Simulation summary

B sitting interstitially at the (131) twin boundary in TiSi2 (C54 structure), one solute atom per 0.73 nm², with a the shortest axis and c the longest / PBEsol (remark: not checked against measurements) / Rice-Wang change in work of separation per solute atom, solute at its most stable site on either fracture surface (negative if embrittling): -0.42 eV
GaN, F(N), net spin 0 μB at charge +2 and 1 μB at charge +1 / HSE06 (remark: one charge is never the lowest (negative U); such values missed their lab check) / reorganization energy in charge state +2, from the optimized geometry of charge state +1: 1.23 eV
interstitial H near the Si(001)/Si3N4 interface, 8.5 Å into the Si from interface 1, bonded to 2 Si at charge +1, bonded to 1 Si at charge -1 / HSE06 (remark: one site in one model; a metastable level; this method missed its lab check) / vertical transition level relative to the Si valence band maximum, q = 0 → +1: 0.86 eV / Franck-Condon relaxation energy in charge state +1 after the vertical transition from 0: 0.10 eV / configuration-coordinate difference ΔQ between the +1 and 0 charge states: 1.0 amu^½ Å
monoclinic HfO2 (#14), Mo(i), charge +2, spin 1, about Ci symmetry, nucleus: Mo with 6 O at 2.05 to 2.37 Å and 2 Hf at 2.56 Å, part of the defect and with the most spin / HSE06 (remark: transition-metal guests' couplings missed their lab check; the ground state is unsure; the orbital term is left out, and may be large) / isotropic ⁹⁵Mo hyperfine coupling a: 65.8 MHz / axial ⁹⁵Mo hyperfine coupling b (A∥ = a + 2b): 12.5 MHz
isolated system of one neutral magnesium atom and one neutral thallium atom, lowest electronic state found, the interaction energy over the bare nuclei's repulsion / scalar-relativistic r2SCAN (remark: not checked against measurements) / screening function of the repulsive pair potential at 0.25 Å: 0.164 / screening function of the repulsive pair potential at 0.3 Å: 0.127 / screening function of the repulsive pair potential at 0.35 Å: 0.0998 / screening function of the repulsive pair potential at 0.4 Å: 0.0799 / screening function of the repulsive pair potential at 0.45 Å: 0.0644 / screening function of the repulsive pair potential at 0.5 Å: 0.0521
shorted metal-ferroelectric-metal structure of Pca2_1 Hf0.5Zr0.5O2(001) with Ti-terminated TiN(111) as top and bottom electrodes, 8 cation planes thick, ordered alloy, rock-salt TiN strained to fit the film, abrupt single-domain model, polarization counted from cubic fluorite, with 1/6 O added for each outermost cation at its top interface, polarized away from the top interface / LDA on r2SCAN+rVV10 geometries (remark: not checked against measurements; the film became distorted at an interface) / out-of-plane E-field in the film (negative if depolarizing): -1.1 MV/cm
gas-phase reaction ZnH(OEt) → ZnH2 + MeCHO / transition-state theory on r2SCAN-D4//PBE0-D3(BJ) (remark: not checked against measurements) / decadic logarithm of k∞ in s⁻¹ at a temperature of 200 °C: -1.1 / decadic logarithm of k∞ in s⁻¹ at a temperature of 300 °C: 1.4 / decadic logarithm of k∞ in s⁻¹ at a temperature of 400 °C: 3.2
NH3 on NH-precovered Ir(111) (5.8 NH/nm²), 1.03 nm² cell / rev-vdW-DF2 / Bader charge on the adsorbate (net): 0.16 e / ΔΦ (after minus before adsorption): -0.62 eV / highest harmonic vibrational frequency of the adsorbate: 3428 1/cm